Computed values

formula  symmetry  system  theory  surface energy per unit area [J/m²]
Mg5In6Ga  Immm  (001) surface, 20.2 Å film  r²SCAN  0.62